First-principles data

compound, space group, system, method, remark, work function [eV]
SrCd2Ge2, I4/mmm, "(100) surface, 8.9 Å film", r²SCAN+SOC, -, 3.4
cubic Sc-Pd-Cu-Sn compound ScPdCuSn, F-43m, "(110) slab, d_slab = 4.5 Å", GGA-PBEsol, -, 3.9
SrIn5, P6/mmm, "(10-10) surface, 9.0 Å film", TM, -, 3.8
cubic Y-Rh-Pd-In compound YRhPdIn, F-43m, "(110) slab, d_slab = 4.7 Å", HSE, doubtful, 3.5
rhombohedral La-Ag-Zn compound LaAg2Zn, R-3m, "(11-20) slab, d_slab = 11.4 Å", r²SCAN+SOC, -, 3.6
tetragonal tantalum tungsten silicide TaWSi4, P4/mmm, "(110) slab, d_slab = 9.1 Å", GGA-PBEsol, -, 4.3
L12 Cu3Pd, -, "(311) slab, d_slab = 6.6 Å", optB86b-vdW, -, 4.9
monoclinic Ti-Ir-Au compound TiIrAu, C2/m, "(100) slab, d_slab = 17.4 Å", r²SCAN, -, 4.7
tetragonal lanthanum rhodium antimonide LaRhSb2, P4/nmm, "(100) slab, d_slab = 13.1 Å", r²SCAN, -, 3.7
tetragonal titanium niobium germanide TiNbGe, I4/mmm, "(100) slab, d_slab = 11.2 Å", vdW-DF2, -, 4.3
Co3Si, Pmmn, "(100) surface, 4.0 Å film", PBEsol+SOC, -, 5.0
orthorhombic barium calcium silicide BaCaSi, Pnma, "(010) slab, d_slab = 5.0 Å", r²SCAN, -, 2.0